{"formula": "W5Ta3 (110)", "sg": "P4/mmm, tetragonal", "case": "d_slab = 9.0 Å", "xc": "HISS", "remark": "doubtful: it includes the strain energy of another functional's geometry", "surface energy [J/m2]": 3.6}
{"formula": "Rb2Li2PbO4", "sg": "C2/m", "case": "(010) surface, 6.9 Å film", "xc": "r²SCAN", "surface energy [J/m2]": 0.9}
{"formula": "Cd2OSe (110)", "sg": "Cmc2_1, orthorhombic", "case": "d_slab = 10.8 Å", "xc": "r²SCAN", "remark": "doubtful: the cells may differ in a second way, such as a distortion that only some of them made, so their differences needn't come from the stated change", "surface energy [J/m2]": 0.5}
{"formula": "GaCa2Si (010)", "sg": "Amm2, orthorhombic", "case": "d_slab = 6.6 Å", "xc": "GGA-PBEsol", "surface energy [J/m2]": 1.0}
{"formula": "Mg2Ir2Si", "sg": "P4/mbm", "case": "(100) surface, 6.1 Å film", "xc": "MACE-MPA-0 (machine-learned potential)", "surface energy [J/m2]": 1.7}
{"formula": "NiFe3Mn (110)", "sg": "I4mm, tetragonal", "case": "d_slab = 9.8 Å", "xc": "GGA-PBEsol", "remark": "doubtful", "surface energy [J/m2]": 2.5}
{"formula": "RuCeAsO (101)", "sg": "P4/nmm, tetragonal", "case": "d_slab = 7.2 Å", "xc": "PBEsol+SOC", "surface energy [J/m2]": 1.6}
{"formula": "CuAu2Ta (110)", "sg": "P4mm, tetragonal", "case": "d_slab = 4.1 Å", "xc": "r2SCAN+SOC", "remark": "doubtful: it includes the strain energy of another functional's geometry", "surface energy [J/m2]": 1.7}